crystal & method & remark & result \\
\hline
a single Cu adatom on Rh(110) & transition-state theory on r2SCAN+rVV10 with PBEsol's prefactor & this method missed its lab check on barriers; the slab's magnetism may be an artefact & site-to-site jump frequency per path along the second-easiest direction at 25 °C 1.7e-09 s⁻¹; site-to-site jump frequency per path along the second-easiest direction at 100 °C 3.3e-05 s⁻¹; site-to-site jump frequency per path along the second-easiest direction at 250 °C 2.5 s⁻¹; site-to-site jump frequency per path along the second-easiest direction at 400 °C 1300 s⁻¹ \\
single Rh adatom on clean NiSi(010) (Pnma setting with b as the shortest axis) & transition-state theory on RPBE with r2SCAN+rVV10's prefactor & the same calculation in r2SCAN+rVV10 missed its lab check on barriers; the thin slab distorts; the surface is metastable, as it has a lower form & site-to-site jump frequency per path along the second-easiest direction at 25 °C 5.5e-32 s⁻¹; site-to-site jump frequency per path along the second-easiest direction at 100 °C 4e-23 s⁻¹; site-to-site jump frequency per path along the second-easiest direction at 250 °C 5.2e-13 s⁻¹; site-to-site jump frequency per path along the second-easiest direction at 400 °C 2.1e-07 s⁻¹ \\
a single H adatom on bare Si(100), with buckled dimers (p(2×2)) & transition-state theory on r2SCAN+rVV10 & this method missed its lab check on barriers; the search for paths was incomplete; the prefactor is assumed, and may be tenfold off & site-to-site jump frequency per path along the second-easiest direction at 25 °C 1e-19 s⁻¹; site-to-site jump frequency per path along the second-easiest direction at 100 °C 2.9e-13 s⁻¹; site-to-site jump frequency per path along the second-easiest direction at 250 °C 7.1e-06 s⁻¹; site-to-site jump frequency per path along the second-easiest direction at 400 °C 0.091 s⁻¹ \\
a single Mo adatom on Cu(110) under 1.5% of biaxial tension & transition-state theory on RPBE with r2SCAN+rVV10's prefactor & not checked against measurements; the adatom is metastable, as it's lower once it enters or rearranges the surface & site-to-site jump frequency per path along the second-easiest direction at 25 °C 5.2e-09 s⁻¹; site-to-site jump frequency per path along the second-easiest direction at 100 °C 7.7e-05 s⁻¹; site-to-site jump frequency per path along the second-easiest direction at 250 °C 4.5 s⁻¹; site-to-site jump frequency per path along the second-easiest direction at 400 °C 1900 s⁻¹ \\
isolated N adatom on the clean (001) surface of tetragonal β-Mo2N-type W2N & transition-state theory on RPBE with rev-vdW-DF2's prefactor & the same calculation in r2SCAN+rVV10 missed its lab check on barriers; the adatom is metastable, as it's lower once it enters or rearranges the surface; the surface is metastable, as it has a lower form & site-to-site jump frequency per path along the second-easiest direction at 25 °C 0.012 s⁻¹; site-to-site jump frequency per path along the second-easiest direction at 100 °C 12 s⁻¹; site-to-site jump frequency per path along the second-easiest direction at 250 °C 33000 s⁻¹; site-to-site jump frequency per path along the second-easiest direction at 400 °C 2.6e+06 s⁻¹ \\
single F adatom on the W(110) surface & transition-state theory on RPBE with r2SCAN+rVV10's prefactor & the same calculation in r2SCAN+rVV10 missed its lab check on barriers; only a scale, as the barrier is under 3 kT & site-to-site jump frequency per path along the second-easiest direction at 400 °C 3e+11 s⁻¹ \\
single Mo adatom on the Co(10-10) surface & transition-state theory on r2SCAN+rVV10 with RPBE's prefactor & this method missed its lab check on barriers; functionals disagree on its spin & site-to-site jump frequency per path along the second-easiest direction at 25 °C 3.1e-05 s⁻¹; site-to-site jump frequency per path along the second-easiest direction at 100 °C 0.073 s⁻¹; site-to-site jump frequency per path along the second-easiest direction at 250 °C 510 s⁻¹; site-to-site jump frequency per path along the second-easiest direction at 400 °C 70000 s⁻¹ \\
lone Zn ad-atom directly on GaN(10-10), with no layer in between & transition-state theory on HSE06//r2SCAN+rVV10 with r2SCAN+rVV10's prefactor & the same calculation in r2SCAN+rVV10 missed its lab check on barriers & site-to-site jump frequency per path along the second-easiest direction at 25 °C 1.2 s⁻¹; site-to-site jump frequency per path along the second-easiest direction at 100 °C 600 s⁻¹; site-to-site jump frequency per path along the second-easiest direction at 250 °C 730000 s⁻¹; site-to-site jump frequency per path along the second-easiest direction at 400 °C 3.7e+07 s⁻¹ \\